DFT results

At the r²SCAN ΔSCF level, interstitial N in 4H-SiC in P63mc (4H polytype, charge -1, atom: C with 1 N at 1.43 Å and 3 Si at 1.84 Å, 1.4 Å from the defect) (remark: such values missed their lab check) shows a C 1s core-level shift relative to the same site in the perfect crystal of -0.27 eV, a C 1s binding energy minus its site-averaged value in the defect-free lattice of -0.24 eV, an initial-state C 1s binding-energy shift with respect to the corresponding site in the pristine crystal of -0.39 eV and a screening contribution to the C 1s binding-energy shift with respect to the corresponding site in the pristine crystal of 0.12 eV.

At the r²SCAN on HSE06 geometries level, Ga on Si's site next to interstitial C in diamond cubic Si in Fd-3m (charge 0, spin 1/2, about C2v symmetry, nucleus: Si with 1 Ga at 2.32 Å and 3 Si at 2.33 to 2.34 Å, 3.51 Å from the atom with the most spin, mean of 2 alike) shows a net unpaired spin inside the atomic Voronoi polyhedron of 0.035 electrons.

According to harmonic transition-state theory on r²SCAN+rVV10//rev-vdW-DF2, the TiSi2(131) surface step SiH2F2(ad) → SiHF2(ad) + H(ad) (Strukturbericht C54, Si/Ti-terminated, cell edges a < b < c) (remark: the same calculation in rev-vdW-DF2 missed its lab check on barriers) has a lg(k_fwd/s⁻¹) at 200 °C of 13.0, a lg(k_fwd/s⁻¹) at 300 °C of 13.1, a lg(k_fwd/s⁻¹) at 400 °C of 13.1, a base-10 logarithm of the per-site reverse rate constant in s⁻¹ at 300 °C and unit coverages of 8.3 and a log10 of the reaction probability per incident gas molecule at 300 °C of 0.0.

According to HISS, a silicon-site vacancy in alpha-quartz silica in P3221 (net spin moment: 1 μB for charge -1, 0 μB for charge -2, metastable defect configuration for charge -1) (remark: one charge is never the lowest (negative U); such values missed their lab check) has a PL FWHM (0 K, electron capture, initial charge -1) of 0.69 eV and an emission bandwidth at 0 K for hole capture by a center of charge -2 of 0.69 eV.